Calculated properties

wurtzite AlN, N self-interstitial, charge -2, spin 1/2, about Cs symmetry, nucleus: Al with 4 N at 1.75 to 1.92 Å, 1.75 Å from the atom with the most spin by DD-PBE0 on HSE06 geometries (remark: this charge is never the stable one; the isotropic part lacks core polarization) -> a_iso(²⁷Al) -16.8 MHz, axial part b of the aluminum-27 hyperfine interaction (A∥ = A_iso + 2b) 2.53 MHz
corundum (Al2O3), vacancy–Mg defect pair (Va(Al)–Mg(Al)), charge -1, spin 1/2, about C1 symmetry, nucleus: Al with 6 O at 1.82 to 1.99 Å, 1.92 Å from the atom with the most spin by PBEsol on HSE06 geometries (remark: the ground state is unsure; the isotropic part lacks core polarization) -> a_iso(²⁷Al) -17.6 MHz, axial part b of the aluminum-27 hyperfine interaction (A∥ = A_iso + 2b) 0.71 MHz